Computed values

RPBE on r2SCAN+rVV10 geometries gives the TiN/o-Hf0.5Zr0.5O2/TiN stack in short circuit ((001)-oriented Pca2_1 film, Ti-terminated (111) electrodes) (8 cation planes thick, ordered alloy, rock-salt TiN strained to fit the film, abrupt single-domain model, polarization counted from cubic fluorite, with 1/2 F added for each outermost cation at its top interface, at the bottom electrode) (remark: the same calculation in r2SCAN+rVV10 missed its lab check; sensitive to spin; includes any change in the interface's bonding) an electron barrier with polarization pointing away from the electrode minus that with it pointing toward the electrode of 0.48 eV.
TASK on r2SCAN+rVV10 geometries gives a polar Pca2_1 Hf0.5Zr0.5O2(001) slab between the (110) faces of two molybdenum electrodes shorted together (8 cation planes thick, ordered alloy, bcc Mo strained to fit the film, abrupt single-domain model, polarization counted from cubic fluorite, with 1 O removed for each outermost cation at its top interface, at the bottom electrode) (remark: the same calculation in r2SCAN+rVV10 missed its lab check; includes any change in the interface's bonding) an electron barrier with polarization pointing away from the electrode minus that with it pointing toward the electrode of -0.25 eV.
PBEsol with a finer k-mesh on r2SCAN+rVV10 geometries predicts that a shorted Hf0.5Zr0.5O2 FeCAP (Pca21 phase, (001) orientation) with RuAl(110) on both sides (8 cation planes thick, ordered alloy, CsCl-type RuAl strained to fit the film, abrupt single-domain model, polarization counted from cubic fluorite, with 1/2 O removed for each outermost cation at its top interface, at the top electrode) (remark: the same calculation in r2SCAN+rVV10 missed its lab check; includes any change in the interface's bonding) has an electron barrier with polarization pointing away from the electrode minus that with it pointing toward the electrode of -0.19 eV.
LDA on r2SCAN+rVV10 geometries gives a capacitor at V = 0 (film: wurtzite Zn0.67Mg0.33O (0001), both electrodes: VN (111) with V termination) (8-cation-layer film, minority cations ordered in zigzag chains, rocksalt VN electrodes strained to the film lattice, monodomain) (remark: the same calculation in r2SCAN+rVV10 missed its lab check; an electrode reconstructed; an interface reacted; carriers spilled into the film in r2SCAN+rVV10, so barriers and fields reflect a pinned band edge, not the interface; includes any change in the interface's bonding) an electron barrier with polarization pointing away from the electrode minus that with it pointing toward the electrode of -1.31 eV.